DFT results

α-AlF3(01-12) with one extra AlF3 formula unit, reaction Al(C2H5)* + F* + Zn(C2H5)2(g) → Al(C2H5)2* + ZnF(C2H5)(g) at the added Al atom (originally bonded to 5 F), in-plane supercell area: 1.92 nm2 | ωB97M-V//r2SCAN+rVV10 (remark: not checked against measurements; a state may be metastable) | reaction energy for uptake of the ligand 1.09 eV